Computed values

crystal, symmetry, case, method, ΔV/V0 [%]
B6O, R-3m, at 4 GPa, r²SCAN, -1.649